Calculated properties

NaICl₂ in R3̄m by HSE03 (remark: without LO-TO splitting) => top zone-centre optical mode 262 cm-1
BaPtGa₃ in I4mm by SevenNet-l3i5 (machine-learned potential) (remark: without LO-TO splitting) => top zone-centre optical mode 155 cm-1